Calculated properties

- Hg₃Ni₆V₂Ta (space group Cmmm), at the lattice parameters of TaV₂Ni₆Zn₃: PET-OMat-S (machine-learned potential) G_H 81.42 GPa, VRH Young's modulus 224.2 GPa, VRH Poisson's ratio 0.377, aggregate compressional wave velocity V_P 5.457 km s⁻¹, S-wave velocity of the polycrystalline material 2.428 km s⁻¹, Debye temperature derived from elastic moduli 352.5 K
- LuYSi₂O₇ (space group C2), at the lattice parameters of YLuGe₂O₇: PBEsol m_e* 0.45 m0
- LuAlH6 (space group R-3m), at 6 GPa: PBEsol (remark: doubtful) harmonic mean of the directional hole effective masses 0.353 m0
- Co₆WTa₅ (space group Immm): SevenNet-l3i5 (machine-learned potential) ΔE_f -0.15 eV per atom
- RhLiCs₂F₆ (space group P-3m1): DD-r2SCANH calculated E_g (direct) 7.839 eV
- Ca2In (space group P-62m), on the lattice of Sr2In: WC calculated energy band gap 0.00 eV
- RuTiHf₂ (space group P4/mmm): TPSS N(E) within ~0.2 eV of E_F 1.286 states/eV per atom, ⟨v_F⟩ 2.935 10⁵ m/s
- GaBiO₂S (space group P4mm): PBEsol+D3(BJ) m_e* 0.27 m0
- VHf₂Te₆ (space group C2/m): optB88-vdW magnetic moment 0.18 μ_B/atom
- SbNiCl6 (space group R-3), at 3 GPa: PBEsol magnetic moment 0.15 μ_B/atom
- GaAu₃Mn (space group P2₁/m), magnetic ordering: ferromagnetic: HSE06 calculated energy band gap 0.00 eV
- Li₂O (space group Pnma): LAK median ħω of optical transitions 10.67 eV